Computed values

## tetragonal CrMoNi10 (space group I4/mmm, No. 139)
r2SCAN results
remark: doubtful
total magnetic moment per atom: 0.6 μ_B/atom